Calculated properties

With HSE06@PBE, we obtain for an ultrathin sheet of ordered MoTe₀.₇₅S₀.₂₅Se a calculated band gap of 1.71 eV. Calculations on the (112̄0) facet of ordered Ge₀.₂₅Si₀.₇₅ in #156 (hydrogen-terminated film, 5.8 Å thick) with DFT-HSE06 yield a calculated band gap of 2.90 eV. With B3LYP, we obtain for MgZnSi2N4 in Pc a calculated band gap of 5.51 eV. With DFT-PBEsol, we obtain for the (001) facet of rutile HfO₂ in #136 (t_film = 4.8 Å) a calculated band gap of 2.55 eV. As measured, bulk HfO2 (phase not stated) has a band gap of 5.68 eV (approximate value).